* BaLaAg5Al5 in Pmmm: r²SCAN states at the Fermi level per eV per atom of its element (Ba 5d) 0.47, states at the Fermi level per eV per atom of its element (La 5d) 0.83, states at the Fermi level per eV per atom of its element (La 4f) 0.099, states at the Fermi level per eV per atom of its element (Ag 4d) 0.051, states at the Fermi level per eV per atom of its element (Al 3p) 0.42
* BaNiGa in P2_13: r²SCAN states at the Fermi level per eV per atom of its element (Ba 5d) 0.56, states at the Fermi level per eV per atom of its element (Ni 3d) 0.55, states at the Fermi level per eV per atom of its element (Ga 4s) 0.053, states at the Fermi level per eV per atom of its element (Ga 4p) 0.76
* ZrIr4Sn6 in I-42m: r²SCAN states at the Fermi level per eV per atom of its element (Zr 4d) 0.91, states at the Fermi level per eV per atom of its element (Ir 5d) 0.29, states at the Fermi level per eV per atom of its element (Sn 5s) 0.036, states at the Fermi level per eV per atom of its element (Sn 5p) 0.21
* Ti4Co5Zn in P4/mmm: r²SCAN states at the Fermi level per eV per atom of its element (Ti 3d) 0.64, states at the Fermi level per eV per atom of its element (Co 3d) 0.25, states at the Fermi level per eV per atom of its element (Zn 3d) 0.015